{"formula": "CdAl4Sb4S", "sg": "R3m", "xc": "r2SCAN", "lattice thermal conductivity along a at 300 K by the Boltzmann equation in r2SCAN [W/(m K)]": 14.77, "lattice thermal conductivity along b at 300 K by the Boltzmann equation in r2SCAN [W/(m K)]": 14.77, "lattice thermal conductivity along c at 300 K by the Boltzmann equation in r2SCAN [W/(m K)]": 7.54, "free path beyond which half of the heat is carried at 300 K by the Boltzmann equation in r2SCAN [nm]": 87.9, "mean lattice thermal conductivity with one isotope of each element at 300 K by the Boltzmann equation in r2SCAN [W/(m K)]": 12.65, "share of the heat-carrying phonons' scattering that is by four-phonon collisions at 300 K by the Boltzmann equation in r2SCAN [%]": 20.7}
{"formula": "Hg2Mo2O7", "sg": "P-1", "xc": "r2SCAN", "lattice thermal conductivity along a at 300 K by the Boltzmann equation in r2SCAN [W/(m K)]": 2.71, "lattice thermal conductivity along b at 300 K by the Boltzmann equation in r2SCAN [W/(m K)]": 1.85, "lattice thermal conductivity along c at 300 K by the Boltzmann equation in r2SCAN [W/(m K)]": 2.57, "free path beyond which half of the heat is carried at 300 K by the Boltzmann equation in r2SCAN [nm]": 11.0, "mean lattice thermal conductivity with one isotope of each element at 300 K by the Boltzmann equation in r2SCAN [W/(m K)]": 2.11, "share of the heat-carrying phonons' scattering that is by four-phonon collisions at 300 K by the Boltzmann equation in r2SCAN [%]": 18.2}
{"formula": "CaHgO2", "sg": "R-3m", "xc": "r2SCAN", "lattice thermal conductivity along a at 300 K by the Boltzmann equation in r2SCAN [W/(m K)]": 14.49, "lattice thermal conductivity along b at 300 K by the Boltzmann equation in r2SCAN [W/(m K)]": 14.49, "lattice thermal conductivity along c at 300 K by the Boltzmann equation in r2SCAN [W/(m K)]": 21.53, "free path beyond which half of the heat is carried at 300 K by the Boltzmann equation in r2SCAN [nm]": 52.7, "mean lattice thermal conductivity with one isotope of each element at 300 K by the Boltzmann equation in r2SCAN [W/(m K)]": 17.11, "share of the heat-carrying phonons' scattering that is by four-phonon collisions at 300 K by the Boltzmann equation in r2SCAN [%]": 6.6}
{"formula": "Zn2PI", "sg": "I-42d", "xc": "r2SCAN", "lattice thermal conductivity along a at 300 K by the Boltzmann equation in r2SCAN [W/(m K)]": 1.03, "lattice thermal conductivity along b at 300 K by the Boltzmann equation in r2SCAN [W/(m K)]": 1.03, "lattice thermal conductivity along c at 300 K by the Boltzmann equation in r2SCAN [W/(m K)]": 1.12, "free path beyond which half of the heat is carried at 300 K by the Boltzmann equation in r2SCAN [nm]": 6.7, "mean lattice thermal conductivity with one isotope of each element at 300 K by the Boltzmann equation in r2SCAN [W/(m K)]": 1.07, "share of the heat-carrying phonons' scattering that is by four-phonon collisions at 300 K by the Boltzmann equation in r2SCAN [%]": 27.2}
{"formula": "Li2ZnGeTe4", "sg": "I-4", "xc": "r2SCAN+rVV10", "lattice thermal conductivity along a at 300 K by the Boltzmann equation in r2SCAN [W/(m K)]": 3.49, "lattice thermal conductivity along b at 300 K by the Boltzmann equation in r2SCAN [W/(m K)]": 3.49, "lattice thermal conductivity along c at 300 K by the Boltzmann equation in r2SCAN [W/(m K)]": 4.36, "free path beyond which half of the heat is carried at 300 K by the Boltzmann equation in r2SCAN [nm]": 93.3, "mean lattice thermal conductivity with one isotope of each element at 300 K by the Boltzmann equation in r2SCAN [W/(m K)]": 3.85, "share of the heat-carrying phonons' scattering that is by four-phonon collisions at 300 K by the Boltzmann equation in r2SCAN [%]": 18.1}
{"formula": "ZnInAsS", "sg": "R3m", "xc": "r2SCAN+rVV10", "lattice thermal conductivity along a at 300 K by the Boltzmann equation in r2SCAN [W/(m K)]": 8.49, "lattice thermal conductivity along b at 300 K by the Boltzmann equation in r2SCAN [W/(m K)]": 8.49, "lattice thermal conductivity along c at 300 K by the Boltzmann equation in r2SCAN [W/(m K)]": 8.74, "free path beyond which half of the heat is carried at 300 K by the Boltzmann equation in r2SCAN [nm]": 106.9, "mean lattice thermal conductivity with one isotope of each element at 300 K by the Boltzmann equation in r2SCAN [W/(m K)]": 8.63, "share of the heat-carrying phonons' scattering that is by four-phonon collisions at 300 K by the Boltzmann equation in r2SCAN [%]": 18.7}
{"formula": "In2TeSe4", "sg": "I4/m", "xc": "r2SCAN+rVV10", "lattice thermal conductivity along a at 300 K by the Boltzmann equation in r2SCAN [W/(m K)]": 2.94, "lattice thermal conductivity along b at 300 K by the Boltzmann equation in r2SCAN [W/(m K)]": 2.94, "lattice thermal conductivity along c at 300 K by the Boltzmann equation in r2SCAN [W/(m K)]": 3.94, "free path beyond which half of the heat is carried at 300 K by the Boltzmann equation in r2SCAN [nm]": 50.3, "mean lattice thermal conductivity with one isotope of each element at 300 K by the Boltzmann equation in r2SCAN [W/(m K)]": 3.31, "share of the heat-carrying phonons' scattering that is by four-phonon collisions at 300 K by the Boltzmann equation in r2SCAN [%]": 10.9}
{"formula": "BaCa(CO3)2 (barium calcium carbonate)", "sg": "P21/m", "xc": "r2SCAN", "lattice thermal conductivity along a at 300 K by the Boltzmann equation in r2SCAN [W/(m K)]": 1.33, "lattice thermal conductivity along b at 300 K by the Boltzmann equation in r2SCAN [W/(m K)]": 1.53, "lattice thermal conductivity along c at 300 K by the Boltzmann equation in r2SCAN [W/(m K)]": 1.04, "free path beyond which half of the heat is carried at 300 K by the Boltzmann equation in r2SCAN [nm]": 12.4, "mean lattice thermal conductivity with one isotope of each element at 300 K by the Boltzmann equation in r2SCAN [W/(m K)]": 1.29, "share of the heat-carrying phonons' scattering that is by four-phonon collisions at 300 K by the Boltzmann equation in r2SCAN [%]": 27.3}